Calculated properties

Calculations on the gas-phase proton-transfer reaction BBr3 + HN(CH3)2 → BBr2N(CH3)2 + HBr with transition-state theory with Eckart tunneling on r²SCAN-D4//ωB97X-D3(BJ) (remark: the same calculation in ωB97M-V missed its lab check on rates; overstated, as the saddle lies below the reactants) yield a log10 of the high-pressure-limit rate constant (cm³ molecule⁻¹ s⁻¹) at 100 °C of -10.5, a log10 of the high-pressure-limit rate constant (cm³ molecule⁻¹ s⁻¹) at 200 °C of -11.4, a log10 of the high-pressure-limit rate constant (cm³ molecule⁻¹ s⁻¹) at 300 °C of -12.0 and a log10 of the high-pressure-limit rate constant (cm³ molecule⁻¹ s⁻¹) at 400 °C of -12.4.
Calculations on an ordered monolayer of the carboxylic acid C19H38O2 (R-COOH → RCOO* + ½ H2, R = octadecyl) on bare Cu(110) (5.58 molecules per nm², 1 per cell) with r²SCAN+rVV10 on rev-vdW-DF2 geometries (remark: not checked against measurements) yield a surface work function prior to functionalisation of 4.55 eV.